Computed values

gas-phase dissociative ionization e⁻ + MnCp(CO)(SMe2) → Mn(CO)(SMe2) + Cp⁺ + 2 e⁻ | B2GP-PLYP-D3(BJ)//ωB97X-D3(BJ) (remark: not checked against measurements; spin-contaminated) | thermochemical threshold energy at 0 K: 12.21 eV
amorphous SrTiO3, reaction Ti-O + NH3 → Ti-NH2 + H-O of one molecule with one Ti-O bond, at one 1.78 Å bond picked as typical, with the attacked Ti bonded to 4 O, and the leaving O to 1 Ti and 3 Sr at angles of 99°, 108° and 133° to the bond | r2SCAN+rVV10 (remark: barely checked against measurements; a learned potential made the glass; other bonds change too; probably about 0.2 eV too low, to judge by coupled cluster on molecules; the search is unsure in glasses with a metal; the attacked bond doesn't fully break) | transition-state energy (relative to the free gas and the empty glass): 1.81 eV
monoclinic HfO2 (space group P21/c), interstitial W, net spin 0 μB at charge 0 and 1 μB at charge -1 | DD-r2SCAN (remark: the spin is unsure) | transition level above valence band (0/-1): 5.53 eV | transition level below conduction band (0/-1): 1.05 eV
amorphous oxide with a metal composition of In:Ga:Zn = 3:1:1, O atom (bonded to 3 In and 1 Zn; 3.64 Å from the defect) at an O vacancy with one H 2.1 Å away (charge -1; as H on metal; the missing O was bonded to 1 In and 3 Zn; the metals nearest to the vacant site are Zn at 1.6 Å, Zn at 1.9 Å, In at 2.0 Å, Zn at 2.7 Å and Zn at 3.3 Å) | r2SCAN (remark: such values missed their lab check; a learned potential made the glass; it may ionize in a larger cell; metals trap two of the electrons, and in HSE06 such forms are almost never as stable as charge +1) | quadrupole coupling C_Q of ¹⁷O: 2.33 MHz | field-gradient asymmetry η: 0.54
theta-Al2O3, nitrogen replacing oxygen adjacent to a vacant aluminum site, charge +1, spin 1/2, on the Al site with 4 O at a mean 1.77 Å and the O site with 3 Al at a mean 1.83 Å, about C1 symmetry, nucleus: O with 4 Al at 1.87 to 2.00 Å, 2.34 Å from the atom with the most spin | r2SCAN on HSE06 geometries | quadrupole coupling eQVzz/h of ¹⁷O: 2.35 MHz | net spin on the atom (in its Voronoi cell): 0.026 electrons
anatase TiO2, nickel replacing titanium, charge +2, spin 1, about C2 symmetry, nucleus: O with 3 Ti at 1.92 to 1.99 Å, 2.75 Å from the atom with the most spin, mean of 2 alike | DD-PBE0 on HSE06 geometries (remark: a lower, rearranged state exists) | isotropic ¹⁷O hyperfine coupling a: -3.28 MHz | axial ¹⁷O hyperfine coupling b (A∥ = a + 2b): -3.35 MHz | quadrupole coupling eQVzz/h of ¹⁷O: -1.18 MHz | net spin on the atom (in its Voronoi cell): 0.037 electrons
the transition state of the gas-phase ligand exchange PtH(CH3)(cod) + SiH4 → PtH2(cod) + SiH3CH3, singlet path, step 1 of 2; cod: 1,5-cyclooctadiene | ωB97X-D3(BJ) | Si-C distance (bond that the reaction forms): 3.05 Å | Si-C Mayer bond order (bond that the reaction forms): 0.04
C (space group Fd-3m), Ir on C's site, charge 0, spin 1/2, about C3v symmetry, nucleus: C with 4 C at 1.49 to 1.56 Å, 2.69 Å from the atom with the most spin, mean of 3 alike | r2SCAN on HSE06 geometries (remark: in a test radical the isotropic part was over 25% off the all-electron value) | isotropic ¹³C hyperfine coupling a: 14.7 MHz | axial ¹³C hyperfine coupling b (A∥ = a + 2b): 1.67 MHz
beta-Ga2O3, carbon replacing oxygen adjacent to an interstitial hydrogen atom, O sublattice position coordinated by 3 Ga atoms, mean separation 1.91 Å, total spin magnetization 1 μB (charge state +2), 0 μB (charge state +1), metastable state of the +1 defect | r2SCAN + one-dimensional multiphonon theory with HSE06 coupling (remark: it has rearranged away from the named sites; one charge is never the lowest (negative U); from an extrapolated curve; other routes probably dominate; such values missed their lab check badly, and real capture can be far faster) | direct multiphonon capture cross-section at 300 K (electron capture at charge +2): 1.2e-14 cm²
GaP (F-43m) with Al replacing 3.12% of the Ga atoms (7.7×10²⁰ cm⁻³), neutral dopants in a periodic supercell, undoped r2SCAN lattice parameters, without SOC | HSE06 on r2SCAN geometries (remark: not checked against measurements) | shift of the valence band edge on doping (aligned at the host's cores): -0.015 eV | spectral weight kept by the valence band edge: 100 % | share of the valence band edge on Al: 0.4 % | shift of the conduction band edge on doping (aligned at the host's cores): -0.012 eV | spectral weight kept by the conduction band edge: 99 % | share of the conduction band edge on Al: 1.3 %
GaSb (F-43m) with Y replacing 3.12% of the Ga atoms (5.5×10²⁰ cm⁻³), neutral dopants repeated periodically, r2SCAN-rVV10 lattice constants of the undoped host, site symmetry 3m, SOC neglected | r2SCAN (remark: not checked against measurements; another form is close in energy, and other methods may prefer it) | shift on doping of the lowest level into which the valence band edge splits: 0.043 eV | spectral weight of the lowest level into which the valence band edge splits: 47 % | shift on doping of the second-lowest level into which the valence band edge splits: 0.100 eV | spectral weight of the second-lowest level into which the valence band edge splits: 43 %
the reaction Al(iPr-amd)Cl2* → AlCl2* + iPr-amd* on Al/Cu-terminated η2-CuAl(001) (axes b < c < a), iPr-amd: N,N'-diisopropylacetamidinate | optB88-vdW//rev-vdW-DF2 (remark: the same calculation in rev-vdW-DF2 missed its lab check) | activation barrier from the adsorbed reactant: 0.19 eV | energy of the transition state relative to the gas-phase reactant: -1.65 eV
gaseous Zr(OtBu)2, name: bis(tert-butoxo)zirconium | binary-encounter-Bethe (BEB) theory on G0W0 levels//ωB97X-D3(BJ) (remark: not checked against measurements; spin-contaminated) | total electron-impact ionization cross section at 50 eV: 31.6 Å² | total electron-impact ionization cross section at 70 eV: 33.1 Å² | total electron-impact ionization cross section at 100 eV: 32.0 Å² | total electron-impact ionization cross section at 200 eV: 25.3 Å² | total electron-impact ionization cross section at 500 eV: 14.8 Å² | total electron-impact ionization cross section at 1000 eV: 8.97 Å²
InSb (F-43m) with Ge replacing 6.25% of the In atoms (9.0×10²⁰ cm⁻³), periodic doping, neutral charge state, lattice vectors held at pristine r2SCAN+rVV10 values, SOC off | HSE06 on r2SCAN geometries (remark: not checked against measurements; its carriers are neither clearly free nor bound) | shift of the valence band edge on doping (aligned at the host's cores): -0.052 eV | spectral weight kept by the valence band edge: 98 % | share of the valence band edge on Ge: 0.8 %
the reaction Al(dmap)I* → Al(dmap)* + I* on Al-terminated Ni2Al3(10-11), dmap: 1-dimethylamino-2-propoxide | rev-vdW-DF2 (remark: this method puts whole depositions too far uphill) | reaction energy (each species adsorbed separately): -0.08 eV
a-HfO2/a-SiO2 between TiN(001) electrodes with 1.7 extra O atoms per nm², Ti atom (bonded to 1 H at 1.76 Å and 6 N at 2.12 to 2.20 Å; bonded to the added H; 4.2 Å into the electrode from the electrode's outer plane against the amorphous HfO2) at interstitial H (3.2 Å into the electrode from the electrode's outer plane against the amorphous HfO2) in a stack | r2SCAN ΔSCF (remark: atoms' shifts narrowly missed their lab check; one small model of the interface; the stack has a lower, rebuilt form) | core-level Ti 2p binding-energy shift (relative to the same atom without the defect): -0.04 eV
hydroxylated monoclinic ZrO2(001), with 7.5 bridging OH per nm², etch step *Zr + *OH + HCl(g) + H2O(g) → *Zr-Cl + H2O(g) + H2O(g) (HCl turning OH into H2O, with H2O as the proton's relay), 1.07 nm² cell | rev-vdW-DF2//r2SCAN+rVV10 (remark: not checked against measurements) | reaction energy (from the separated reactants to the separated products): 0.17 eV | reaction energy (from the separated reactants to the separated products, at the best site found): 0.01 eV | reaction energy (from the separated reactants to the adsorbed products, before desorption): -1.58 eV
amorphous InGaZnO4, O atom (bonded to 1 In, 1 Ga and 2 Zn; 3.23 Å from the defect) at an O vacancy with one H 2.6 Å away (charge -1; as H on metal; the missing O was bonded to 1 In, 1 Ga and 1 Zn; the metals nearest to the vacant site are In at 1.5 Å, Ga at 1.6 Å, Ga at 2.6 Å, Ga at 3.5 Å and Ga at 3.6 Å) | HSE06 on r2SCAN geometries (remark: such values missed their lab check; a learned potential made the glass; the structure isn't a minimum in HSE06; metals trap two of the electrons, and in HSE06 such forms are almost never as stable as charge +1) | quadrupole coupling C_Q of ¹⁷O: -2.41 MHz
amorphous Ga-Zn oxide (Ga:Zn = 1:2), O atom (bonded to 1 Ga and 2 Zn; 2.81 Å from the defect) at interstitial H (charge -1; as H on metal; nearest metals Zn at 1.7 Å, Zn at 1.7 Å, Zn at 2.6 Å, Ga at 2.7 Å and Zn at 2.7 Å) | r2SCAN (remark: such values missed their lab check; a learned potential made the glass; usually not the lowest form at this charge) | quadrupole coupling C_Q of ¹⁷O: 5.40 MHz | field-gradient asymmetry η: 0.38
O/CoSi2(111) (Si-Co-Si trilayer termination) at 12.8 O nm⁻², from the clean surface, reaction H2O(g) → O(surface) + H2(g), 1.10 nm^2 surface supercell | r2SCAN+rVV10 (remark: not checked against measurements; a rebuilt layer, which a real surface needn't reach) | mean reaction energy (from zero up to this coverage): -1.65 eV
transition state for the gas-phase protolysis reaction RuHF4 + H2 → RuH2F3 + HF, doublet-state reaction | ωB97X-D3(BJ) (remark: spin-contaminated) | Ru-F distance (breaking bond): 2.02 Å | Ru-F Mayer bond order (breaking bond): 0.55 | H-H distance (breaking bond): 0.91 Å | H-H Mayer bond order (breaking bond): 0.50 | Ru-H distance (forming bond): 1.83 Å | Ru-H Mayer bond order (forming bond): 0.47
N-vacancy defect near the interface between Al2O3 and GaN(0001), in the GaN, 0.9 Å away from interface 2 with Al2O3, nitrogen face (000-1) | TASK (remark: one site in one model; shallow levels aren't counted; a lower state of another sort isn't counted) | stable charge with the Fermi level at the VBM of GaN: 3 e | stable charge with the Fermi level at the CBM of GaN: 0.00 e
(-111) HfF4 surface, reaction HfCl3* + F* → Hf vacancy + HfFCl3(g) at a top Hf atom (originally bonded to 6 F), 1.78 nm^2 surface supercell | ωB97M-V//r2SCAN+rVV10 (remark: not checked against measurements; a state may be metastable) | desorption energy of the etch product: 2.54 eV
amorphous oxide of Ga and Zn in the atomic ratio 1:5, O vacancy holding one H (charge 0; as H on metal; the missing O was bonded to 4 Zn; nearest metals Zn at 1.8 Å, Zn at 1.9 Å, Zn at 2.1 Å, Zn at 2.4 Å and Zn at 3.6 Å) | r2SCAN (remark: not checked against measurements; a learned potential made the glass; this form is never the stable one in HSE06) | standard deviation of the whole ESR pattern from In, Ga and H hyperfine splittings: 1.6 mT | standard deviation of the whole ESR pattern from In, Ga and H hyperfine splittings (without the nucleus that adds most): 1.0 mT | participation ratio of the spin (as a share of a cell of about 150 atoms): 0.058
interstitial Fe near the interface of SiO2 on Si(001) (model 2), 1.5 Å into the Si from interface 1, bonded to 4 O at charge +2, bonded to 6 Si at charge -2 | HSE06 (remark: one site in one model; the defect moves or rebonds away from this site) | net spin moment (charge state 0): 2 μB | length of the Fe atom's shortest bond, to Si (charge state 0): 2.137 Å | intrinsic atomic orbital (IAO) charge of the Fe atom (charge state 0): 0.40 e | largest Hirshfeld spin of one atom, on Fe (charge state 0): 2.07 μB
SiH3Cl adsorbed on Si-terminated C54-TiSi2(111) precovered with 10.3 CH3 per nm², 1.36 nm² cell | rev-vdW-DF2 (remark: the surface itself rearranges; the layer rearranges into a lower form than its reference; the layer has a lower arrangement that the search missed; may include a further rebuilding of the surface) | Si-H bond length within the adsorbate: 1.49 Å | Si-Cl bond length within the adsorbate: 2.08 Å
breaking of the Sn-O bond in a cluster model of SnO, Sn(OH)-OSnOH, by aqueous H2O2 along a pathway that preserves the latter's O-O bond, microsolvated by 3 extra waters, 1 mol/L etchant, metal binds the entering ligand first | ωB97M-V/C-PCM//B3LYP-D4 (remark: this method missed its lab check; the metal has fewer neighbors than in many solids, so may react far more easily than its film; the metal may hold too few waters; ωB97M-V's barriers on metals are below measured ones; forms with a further bridge, which can be much lower, were left out) | Gibbs energy barrier at 25 °C (largest rise from the reactants or any minimum reached first): 37.5 kJ/mol | log10 of the Eyring rate per bond in s⁻¹ (25 °C, 1 mol/L of etchant): 6.2
magnesium-doped Hf0.75Zr0.25O2 in the polar Pca2_1 phase, Mg on 3.12% of cation sites with compensating V_O on 1.56% of O sites, fully relaxed (zero stress), one Hf23Zr8MgO63 SQS realization, single ferroelectric domain, Voigt axes 1 ∥ long lattice vector and 3 ∥ P counted from fluorite | r2SCAN (remark: not checked against measurements) | piezoelectric constant e33: -1.18 C/m² | piezoelectric constant e31: -1.69 C/m² | piezoelectric constant e32: -1.50 C/m² | piezoelectric constant e15: -0.28 C/m² | piezoelectric constant e24: 0.63 C/m²
amorphous oxide of In and Zn in the atomic ratio 2:1, In atom (bonded to 5 O; 3.69 Å from the defect) at an O vacancy (charge 0; the missing O was bonded to 1 In and 2 Zn; nearest metals Zn at 1.7 Å, In at 1.8 Å, Zn at 2.4 Å, In at 3.5 Å and In at 3.5 Å) | HSE06 on r2SCAN geometries (remark: such values missed their lab check, which had only other elements; a learned potential made the glass; includes a lasting rearrangement of the glass) | quadrupole coupling C_Q of ¹¹⁵In: 215 MHz
wurtzite GaN (space group P6_3mc), phosphorus replacing nitrogen adjacent to scandium replacing gallium, net magnetization 1 μB (q = +1), 0 μB (q = 0) | HSE06 (remark: the pair isn't bound at some charges; from an extrapolated curve; such values missed their lab check) | relaxation energy (charge +1, from the geometry of charge 0): 0.44 eV | Huang Rhys factor (charge +1, from the geometry of charge 0): 11
dissociation of adsorbed SiCl2N(C(CH3)(NCH(CH3)2))(CH(CH3)2) into adsorbed iPr-amd and adsorbed SiCl2 on the Ni/Si-terminated NiSi(010) surface (axes b < a < c), iPr-amd: N,N'-diisopropylacetamidinate | harmonic transition-state theory on r2SCAN+rVV10//rev-vdW-DF2 (remark: the same calculation in rev-vdW-DF2 missed its lab check on barriers; the surface itself rearranges) | log10 of the forward rate constant in s⁻¹ (200 °C): 6.1 | log10 of the forward rate constant in s⁻¹ (300 °C): 7.3 | log10 of the forward rate constant in s⁻¹ (400 °C): 8.2 | log10 of the backward rate constant in s⁻¹ (300 °C, per site at unit coverages): -1.8
interstitial O near the interface of amorphous Al2O3 on amorphous InGa3Zn2O8, 5.4 Å into the amorphous Al2O3 from interface 1, bonded to 1 Al + 1 O at charge 0, bonded to 3 Al at charge -2 | HSE06 (remark: one site in one model; this method missed its lab check) | isotropic O-17 hyperfine coupling of the atom with the most spin (charge state -1): -46.0 MHz